First-principles data

When hexagonal Pd2Ge in P-62m is calculated with SCAN, the enthalpy of formation is -0.59 eV atom⁻¹.
We ran revPBE+D3 on AgInTe2 in I-42d and found that its enthalpy of formation is -0.12 eV atom⁻¹. Experiment gives AgInTe2 (I-42d) a formation enthalpy of -123 kJ/mol.
When CuFeS2 in I-42d is calculated with vdW-DF3-opt2, the enthalpy of formation is -0.41 eV atom⁻¹. In experiments on CuFeS2 (I-42d), the formation enthalpy is -190.4 kJ/mol, or -0.4933 eV/atom (tetragonal, 298 K).
When GaNb4S8 in F-43m is calculated with optB86b-vdW, the enthalpy of formation is -1.11 eV atom⁻¹.
We ran vdW-DF3-opt2 on α-MgH2 in P42/mnm and found that its enthalpy of formation is -0.26 eV atom⁻¹. In the lab, it shows a formation enthalpy of -75 kJ/mol (298 K).
When NbIr in P4/mmm is calculated with revTPSS, the enthalpy of formation is -0.52 eV atom⁻¹.
We ran PBE0 on wulfenite (PbMoO4) in I41/a and found that its enthalpy of formation is -1.79 eV atom⁻¹. As measured, it has a formation enthalpy of -1051.9 kJ/mol (wulfenite, 298.15 K).
When β-FeB in Pnma is calculated with HSEsol, the enthalpy of formation is -0.18 eV atom⁻¹. When it is measured, the formation enthalpy is -71.2 kJ/mol (orthorhombic).
We ran r2SCAN+D3 on zinc-blende MnS and found that its enthalpy of formation is -1.16 eV atom⁻¹. In the lab, MnS (F-43m) shows a formation enthalpy of -47.6 kcal/mol (β, sphalerite, 298 K).
We ran r2SCAN+rVV10, corrected for spin-orbit coupling on ZrI3 in Pmmn and found that its enthalpy of formation is -1.09 eV atom⁻¹. Experiment gives ZrI3 (phase not stated) a formation enthalpy of -397.48 kJ/mol (298 K).
We ran HSE06+D3 on perovskite NdScO3 and found that its enthalpy of formation is -3.74 eV atom⁻¹.
We ran AM05 on wurtzite CuH and found that its enthalpy of formation is 0.13 eV atom⁻¹. In experiments on it, the formation enthalpy is 5.1 kcal/mol (298 K).